First-principles data

[LDA] B20 PtAl (P213), Ir_Pt, substituted fraction x = 1/16: average DOS within approximately ±0.4 eV of the Fermi level = 0.289 states/eV per atom
[HSE06] TaMo2CN2 (P-6m2): average DOS within approximately ±0.4 eV of the Fermi level = 0.253 states/eV per atom
[HSE06] Mg2Eu, (10-10) surface slab, thickness ~11 Å, Ca replacing the outermost Eu atoms: calculated Eg = 0.00 eV
[r2SCAN] rock-salt aluminum nitride, Li_Al, substituted fraction x = 1/27: substitution energy E_sub = 4.29 eV
[optB88-vdW] Mg2PdGa8 (Cmmm): average DOS within approximately ±0.4 eV of the Fermi level = 0.363 states/eV per atom
[PBEsol] CaMg2Cu2, (010) film, about 9 Å thick (on the ordered crystal's own axes), with In for the outermost Mg: mean nearest-neighbour (NN) spacing = 2.680 Å, thickness between the outermost atoms = 6.707 Å, nearest-neighbour distance from a substitution site to the rest of the slab = 2.696 Å
[HSE06+D3(BJ)] Nb2Sn3S6Se4 (P1), substitutional vanadium impurity at the tin site (next to 4 S and 2 Se), substituted fraction x = 1/6 (remark: doubtful: it includes the strain energy of another functional's geometry): substitution energy E_sub = -1.45 eV
[PBEsol] Zn4SeS2Te (I-4): longitudinal sound speed in the polycrystalline material = 4.619 km s⁻¹, polycrystalline transverse sound velocity = 2.443 km s⁻¹, θD from the mean sound velocity = 290.6 K
[mBEEF] TiNbFe4 (F-43m), Cu_Fe, substituted fraction x = 1/16 (remark: doubtful): average DOS within approximately ±0.4 eV of the Fermi level = 0.885 states/eV per atom, spin polarisation near the Fermi level = -22.43 %, net μ_spin per cell = 22.14 μ_B, largest single-site spin moment (m_max) = 2.305 μ_B
[r2SCAN] RbAuS2 (P4/mbm), (101) surface, 14.5 Å film: E_vac − E_CBM = 3.30 eV
[r2SCAN] Bi3SbO6 (Pc): harmonic average of the effective mass of holes over crystal directions = 1.573 m_e
[SOGGA] LaPt4Al3 (R-3m): average DOS within approximately ±0.4 eV of the Fermi level = 0.312 states/eV per atom